otherwise H-terminated Si(110), reaction GeCl2(g) → GeCl2* (addition to dangling bonds; the Ge atom bridges the two sites) at two bonded surface atoms (bare Si and bare Si), in-plane supercell area 1.25 nm²; HSE06-D3(BJ)//r2SCAN+rVV10 with a ωB97M-V cluster correction (remark: not checked against measurements; one of the step's bonds has already formed); pre-reaction adsorption energy, negative when bound -0.78 eV